Ag3Te2 (space group P-421m) by MS-B86bl → computed electronic band gap 0.00 eV